Calculated properties

Crystal; Symmetry; System; Functional; Remark; Result
In-Ga-O in the amorphous phase (In:Ga at. ratio 2:1); -; O atom (bonded to 1 In and 2 Ga at 1.87 to 2.29 Å), quenched structure 8, no defects; LAK on r2SCAN geometries; "such values missed their lab check; a learned potential made the glass"; electric quadrupole coupling constant C_Q of the O-17 nucleus 2.24 MHz
amorphous InGaZnO4 with 6.9 OH/nm²; -; "band of the Ga-O stretch of OH bonded to Ga (the higher in wavenumber of 2 such; one mode per cell) at the reacting site before the step O-H* + AlMe3 → O-AlMe2* + CH4, computational cell 1.2 nm² in area"; DFT (PBEsol); "such values missed their lab check in r2SCAN+rVV10; one small patch, and a learned potential made the glass"; harmonic vibrational wavenumber ν̃ 669 cm^-1
ordered Hf0.5Zr0.5O2; Pc; Al–Ti complex (Al_Zr–Ti_Hf), polar orthorhombic phase, Hf and Zr in alternate (001) planes, charge 0, spin 1/2, about C1 symmetry, nucleus: O with 1 Al at 1.98 Å, 1 Zr at 2.03 Å and 1 Hf at 2.14 Å, 2.47 Å from the atom with the most spin; DD-PBE0 on HSE06 geometries; a lower, rearranged state exists; "¹⁷O Fermi contact term -16.7 MHz; ¹⁷O anisotropic HFCC A_aniso (A∥ = A_iso + 2A_aniso) -17.0 MHz; quadrupolar coupling constant χ of oxygen-17 -1.32 MHz; net spin within the atom's Voronoi cell 0.100 electrons"
cluster of 5 Co atoms on a MoTe2 monolayer; -; lowest-energy isomer identified, without surface reaction; DFT (PBEsol); "the same calculation in r2SCAN+rVV10 missed its lab check; an atom lies within the surface; includes the cost of raising sunken adatoms to the surface; rests on an intact structure that is metastable against reacting with the surface"; energy per atom to break the cluster up completely into isolated adatoms on the surface -0.66 eV
In-Ga-Zn oxide (amorphous, 2:1:1 metal atomic ratio); -; mean spectrum of 8 random O atoms, pristine structure from quench run 7, 1 eV line broadening, absolute energy scale set by the measured peak of ZnO; LAK with a full core hole on r2SCAN geometries; "such values missed their lab check; a learned potential made the glass"; "leading-edge position of the O K-edge XAS at σ_abs = 0.25 Mb 531.79 eV; centre of gravity of the oxygen K-edge X-ray absorption spectrum over 528–548 eV 538.40 eV; O K-edge XANES peak energy (peak 1 of 2) 533.5 eV; O K-edge NEXAFS peak energy (2nd peak out of 2) 536.2 eV"
reaction Ni(CH2CHCH2)(Cp)* → Ni(CH2CHCH2)* + (Cp)* on Al/Ni-terminated NiAl(110) precovered with 3.0 (Cp) per nm²; -; slab area 1.64 × 10⁻¹⁴ cm² per cell; rev-vdW-DF2; "the barrier may be too high, as the path starts above the reactants' lowest state; DFT didn't follow the whole path"; "Ni–C distance in the transition state, breaking bond 2.07 Å; magnitude of the TS imaginary frequency with the slab atoms held fixed 102 cm^-1; Q_ads^TS (Bader, net) -0.09 e; ΔZPE‡ (forward) -0.03 eV"
bare Au(111) surface; -; ordered monolayer of the phosphonic acid C11H25O4P (R-PO(OH)2 → RPO3H* + ½ H2, R = 11-hydroxyundecyl), surface density 3.43 molecules per nm², 1 in each cell; BEEF-vdW on rev-vdW-DF2 geometries; "not checked against measurements; without the herringbone reconstruction"; "per-molecule reaction energy ΔE_r (from the uncoated surface and gaseous reactant, ΔE_r < 0 favorable) -0.76 eV; bare-substrate work function 5.35 eV"
hydrogen interstitial defect in a-Sn-Zn-O, Sn/Zn = 1/1; -; realization no. 1 of the 155-atom cell; DFT (r2SCAN); "a learned potential made the glass; not checked against measurements"; "all-O-site mean energy relative to the global minimum found, q = +1 0.94 eV; σ(E) across all O sites at charge +1 0.41 eV"
V2N; P-31m; Ga on V's site; optB86b-vdW on r2SCAN geometries; not checked against measurements; solution energy of Ga relative to bulk Ga and bulk V 2.71 eV
Se (one atom) on suspended graphene containing a divacancy; -; as landed; r2SCAN+rVV10; -; "harmonic wavenumber ν̃ of the highest-frequency guest mode (rigid membrane) 341 cm^-1; 2nd largest harmonic wavenumber from the guest-only partial Hessian (sheet frozen) 307 cm^-1; fixed-sheet ν̃_harm of the 3rd highest guest mode 149 cm^-1"
c-In2O3; -; interstitial Ni atom (Ni_i), in the q = +4 charge state; DFT (r2SCAN); -; "Ni-O bond length (6 nearest O atoms) 1.92 Å; radial force constant k_r between Ni and each of its 6 nearest O neighbours 7.1 eV/Å²"
luzonite-type Ga0.75Al0.25As; -; K at the Ga position (K_Ga), chemically ordered alloy; hybrid DFT (HSE06); -; "highest thermodynamically stable charge state 1 e; q_min (lowest stable charge state) -2 e"
m-phase HfO2(001) contacted on both sides by TaC(001); -; "Ta atom (bonded to 5 C at 2.15 to 2.29 Å; 2.4 Å from the defect's centre; 4.4 Å into the electrode from the electrode's outer plane) at a C vacancy (4.4 Å into the electrode from the electrode's outer plane) in a stack"; PBEsol ΔSCF on r2SCAN geometries; "atoms' shifts narrowly missed their lab check; one small model of the interface; the stack has a lower, rebuilt form"; "ΔBE (Ta 4f, Fermi-referenced solid minus vacuum-referenced TaF5 gas) -11.84 eV; Ta 4f XPS chemical shift from the mean line of the electrode interior in the defect-free stack -0.24 eV; ΔE_init(Ta 4f) relative to the mean binding energy inside the electrode of the defect-free cell -0.19 eV; Ta 4f final-state shift vs. the mean peak position in the electrode interior in the absence of the defect -0.05 eV"
GaN:Bi (P6₃mc) with [Bi] = 6.1×10²⁰ cm⁻³ (1.39% of N sites); -; periodically doped with neutral impurities, r2SCAN cell parameters from before doping, excluding SOC; LAK on r2SCAN geometries; not checked against measurements; free carriers per dopant in the host bands 0.00
hydroxylated (-111) surface of monoclinic HfO2 with 2.3 terminal and 2.3 bridging OH groups per nm²; -; "O atom (in Cl2OV; bonded to V, and to Hf of the surface) of the adsorbed product of the step O-H* + VOCl3 → O-VOCl2* + HCl, at a coverage of 0.76/nm²"; HSE06 ΔSCF on r2SCAN+rVV10 geometries; "its lab check passed, but had no case like this; the product may have lower forms"; "O 1s core ionization energy (relative to the vacuum level of the surface with no adsorbate, calibrated using one experimental peak) 535.87 eV; O 1s binding energy shift relative to the substrate peak 0.67 eV"
amorphous In-Ga-Zn oxide (In:Ga:Zn = 3:1:1); -; "O atom (bonded to 1 In and 3 Zn; 3.29 Å from the defect) at an O vacancy holding one H (charge -1; as H on metal; the missing O was bonded to 2 In and 2 Zn; nearest metals Zn at 1.8 Å, Zn at 1.9 Å, In at 2.1 Å, In at 2.6 Å and Zn at 3.7 Å)"; LAK on r2SCAN geometries; "such values missed their lab check; a learned potential made the glass; it may ionize in a larger cell; metals trap two of the electrons, and in HSE06 such forms are almost never as stable as charge +1"; electric quadrupole coupling constant C_Q of the O-17 nucleus 1.08 MHz